crystal; system; method; remark; Zn 1s binding energy shift in the initial-state approximation, relative to the Zn mean in the pristine film [eV]; initial-state chemical shift of the Zn 1s XPS binding energy from the same atom's defect-free value [eV]
a-GaZnO (Ga:Zn = 1:1); "Zn atom (bonded to 4 O; 3.89 Å from the defect) at interstitial H (charge +1; as a hydroxyl; nearest metals Ga at 2.4 Å, Zn at 2.7 Å, Ga at 2.8 Å, Zn at 2.8 Å and Ga at 3.4 Å)"; r²SCAN; "not checked against measurements; a learned potential made the glass; without the cell's charged background, about 0.2 eV higher per unit of positive charge; with the core hole its sign may differ"; 0.52; 0.22
a-InZnO (In:Zn = 1:2); "Zn atom (bonded to 5 O; to 4 O without the defect; 3.60 Å from the defect) at an O vacancy holding one H (charge +1; as H on metal; the missing O was bonded to 1 In and 3 Zn; nearest metals Zn at 1.9 Å, Zn at 1.9 Å, In at 2.4 Å, Zn at 2.8 Å and In at 3.0 Å)"; r²SCAN; "not checked against measurements; a learned potential made the glass; includes a lasting rearrangement of the glass; without the cell's charged background, about 0.2 eV higher per unit of positive charge; with the core hole its sign may differ"; -0.52; -0.28